DFT results

formula  symmetry  theory  result  measured
(0 0 1) tetragonal Ba$_{2}$OsIr$_{3}$B$_{4}$ surface  #115  DFT-r2SCAN  surface energy 0.85 J/m2  -
orthorhombic Ba$_{2}$PdF$_{6}$  #64  r2SCAN+rVV10  energy of formation -3.31 eV/atom  -
LTT La$_{2}$NiO$_{4}$  -  derived from displacements and Berry phases for the dielectric response (r2SCAN+U)  mean frequency of the polar vibrations 182 cm⁻¹  -
wurtzite GaAs  P63mc  r2SCANh  energy of formation -0.47 eV/atom  GaAs (F-43m): formation enthalpy -71 kJ/mol (298 K)
(01$\bar{1}$1) trigonal Sc$_{4}$Hf$_{2}$Tc$_{3}$Al$_{3}$ surface  #164  DFT-r2SCAN  surface energy 1.96 J/m2  -
Pd5Al3  Pbam  DFT-r2SCAN  density 8.91 g/cm³; energy above competing phases 0 meV/atom; cohesive energy 4.76 eV/atom; states at Fermi level 0.35 per eV per atom  density 9.073 g/cm³ (X-ray)
RbCuTeS3  Pmn21  DD-r2SCANH with spin-orbit coupling  excess of the least direct gap over the band gap by DD-r2SCANH 0.02 eV  -
GeRe2O6  P-31m  r2SCANh  net moment 0.00 μB/atom  -